Q: What does mBEEF give for In3CuCl4 (I-42m)?
A: The computed lowest direct bandgap is 1.663 eV.